| crystal | symmetry | case | functional | remark | result |
|---|---|---|---|---|---|
| rhombohedral GaBPAs | R3m | -1.2% biaxial strain in the (0001) plane, indexed on the ordered cell | HSE | - | computed largest spacing between adjacent energy levels near the Fermi level 1.260 eV; computed energy of the lowest unoccupied state relative to the highest occupied state 1.260 eV |
| MgY2Sc | - | (110)-oriented film, approximately 7 Å thick, with Al on the outermost Mg sites | GGA-PBEsol | - | average DOS within approximately ±0.2 eV of the Fermi level 1.520 states/eV per atom |
| orthorhombic In2Al2NAs3 | Amm2 | neutral Vac_As (site 2 of 2), periodic cell with 32 atoms | r²SCAN | - | average DOS within approximately ±0.4 eV of the Fermi level 0.082 states/eV per atom |
| orthorhombic Bi2As2Se3O4 | Amm2 | - | evGW0@r²SCAN | - | computed VBM–CBM gap 0.59 eV |
| monoclinic CoPt2Ni4(1 0 0) surface | C2/m | t_film = 8.4 Å | EAM (force field) | - | surface energy 2.68 J m⁻² |
| orthorhombic Mg2HgHf3Ti3Ag3 | Cmm2 | - | GGA-PBEsol | - | volume 18.7 Å³ per atom |
| orthorhombic CsKAgSb | Ama2 | neutral Vac_K, periodic cell with 32 atoms | r²SCAN | - | highest spin moment of any atom 0.109 Bohr magnetons |
| trigonal Ru2Co3Ni(11-20) surface | P3m1 | t_film = 3.9 Å | HSEsol | - | computed VBM–CBM gap 0.00 eV |
| tetragonal Pt8In | I4/mmm | - | r²SCAN | - | bulk modulus K 248 GPa |
| orthorhombic NiSbAs | Pmn21 | - | MACE-MPA-0 (machine-learned potential) | without LO-TO splitting | highest phonon wavenumber at q = 0 (without LO–TO splitting) 251 cm^-1 |
| Mg7Y3Ru | P63/mmc | - | r²SCAN | - | lattice parameter a 10.20 angstrom; unit-cell parameter c 6.057 angstrom |
| tetragonal Ba2Ag3ZnAl4 | P-4m2 | neutral Vac_Ba, periodic cell with 40 atoms | HSE | - | average DOS within approximately ±0.4 eV of the Fermi level 0.499 states/eV per atom |
| trigonal Zr2Sn2PtS10 | P-3m1 | neutral Li_i, periodic cell with 45 atoms | r²SCAN+rVV10 | doubtful | computed largest spacing between adjacent energy levels near the Fermi level 0.559 eV |
| Hf2Ti2VSe10 | C2/m | sheet, 1 layer | PBEsol+DMFT | - | largest screened d-shell local moment in the paramagnetic phase 1.277 Bohr magnetons; maximum instantaneous local moment of a d shell 2.071 Bohr magnetons; mass enhancement m*/m 1.861 |
| In5GaNAs5 | P1 | - | HISS | - | computed energy of the lowest unoccupied state relative to the highest occupied state 0.073 eV |
| TiS2 | - | Bi_Ti in a sheet, site fraction 1/12 | rev-vdW-DF2 | - | work function φ 6.27 eV |
| tetragonal VIr2Co | P4/mmm | - | MS1 | - | average DOS within approximately ±0.4 eV of the Fermi level 0.562 states/eV per atom |
| rhombohedral CsPrS2(11-20) surface | R-3m | t_film = 8.4 Å | GGA-PBEsol | doubtful | average DOS within approximately ±0.2 eV of the Fermi level 1.672 states/eV per atom |
| rhombohedral In4Ga3Sb7 | R3 | neutral Vac_Sb (site 1 of 3), periodic cell with 28 atoms | HISS | - | highest spin moment of any atom 0.113 Bohr magnetons |
| tetragonal PbTiO3 | P4mm | Cu_Ti, site fraction 1/8 | GGA-PBEsol | doubtful: the moment doesn't fit the electron count, so bands are partly filled on this k-mesh | cell spin magnetic moment 2.852 Bohr magnetons; highest spin moment of any atom 0.893 Bohr magnetons |
| tetragonal Ba3Ni2O6(1 0 1) surface | I4/mmm | t_film = 3.8 Å | HSE | - | highest spin moment of any atom 0.975 Bohr magnetons |
| orthorhombic Sr4MoVO8 | Cmmm | neutral Va_Sr (site 2 of 2), periodic cell with 28 atoms | optPBE-vdW | - | average DOS within approximately ±0.4 eV of the Fermi level 0.326 states/eV per atom; highest spin moment of any atom 0.833 Bohr magnetons |
| orthorhombic NiS2(1 0 0) surface | Pnnm | t_film = 4.5 Å | PBEsol+DMFT | - | largest screened d-shell local moment in the paramagnetic phase 0.331 Bohr magnetons; maximum instantaneous local moment of a d shell 1.063 Bohr magnetons; mass enhancement m*/m 1.711 |
| tetragonal Fe6Co3PtNi2 | P4/mmm | - | LDA | - | average DOS within approximately ±0.4 eV of the Fermi level 1.186 states/eV per atom; spin polarization near the Fermi level -38.20 %; highest spin moment of any atom 2.571 Bohr magnetons |